First-principles data

Task: estimate the r²SCAN result for cubic Os1 S1 Se1 [P213, No. 198].
Answer: calculated density 10.21 g/cm3, decomposition energy (negative if stable) 20 meV atom⁻¹ and cohesive energy 4.90 eV per atom

Task: estimate the r2SCAN+rVV10 result for a tetragonal In4 Mg1(001) slab [I4/mmm, No. 139].
Answer: E_surf 0.48 J m⁻²

Task: estimate the r2SCAN+rVV10 result for cubic Ag1 Ga3 Te5 [P213, No. 198].
Answer: volume 29.9 Å³ per atom

Q: What does r²SCAN give for tetragonal neodymium oxybromide [P4/nmm, No. 129] (remark: 4f moments left out)?
A: The magnetic moment is 0.00 μB/atom.

Q: What does HSE06 give for orthorhombic Al1 Ga1 S3 [Pnma, No. 62]?
A: The theoretical Eg is 3.82 eV.

Task: estimate the HSE06 result for LaAc3O6 [P-3m1].
Answer: enthalpy of formation -3.43 eV per atom

Task: estimate the r2SCAN+U result for rhombohedral ferric molybdate [R-3c, No. 167].
Answer: enthalpy of formation -1.85 eV per atom
In the lab, Fe2Mo3O12 (P21/c) shows a formation enthalpy of -702 kcal/mol (298 K).

Task: estimate the r²SCAN result for Y3NiAl3TiO12 [Ia-3] (remark: the magnetic order is undecided).
Answer: largest site-resolved magnetic moment 1.67 μB, Js 0.10 T and E(lowest non-FM order) − E(FM) 0.0 meV per magnetic atom

Task: estimate the r²SCAN result for a tetragonal Al1 Mn1 Si1(105) slab [I4mm, No. 107] (no spin) (remark: may be polar).
Answer: E_surf 2.37 J m⁻²

Task: estimate the r2SCAN+U result for Sr2MnSn2O8 [C2/m].
Answer: magnetic moment 0.00 μB/atom

Task: estimate the r²SCAN result for Y5Cu4Bi3 [P-3m1] (elements: metals).
Answer: lowest antisite pair formation energy 1.55 eV

Task: estimate the r²SCAN result for FeTiN2 [P4/mmm].
Answer: enthalpy of formation -0.99 eV per atom

Q: What does r²SCAN give for tetragonal Ge1 Ru2 Ta1 [I4/mmm, No. 139]?
A: The volume is 14.7 Å³ per atom.

Q: What does HSE06+D3 give for monoclinic Ba1 S2 Sn1 [P21/c, No. 14]?
A: The enthalpy of formation is -1.44 eV per atom.

Task: estimate the r²SCAN result for hexagonal Be31 La2 Si2 [P-6, No. 174] (remark: the magnetic order is undecided).
Answer: magnetic moment 0.03 μB/atom

Q: What does PET-OMat, by classical dynamics at 300 K give for cubic Be1 Co1 Ni1 Si1 [F-43m, No. 216] (temperature: 1600)?
A: The αL(300 K) from MD with a universal MLIP is 12.9 ×10⁻⁶ K⁻¹.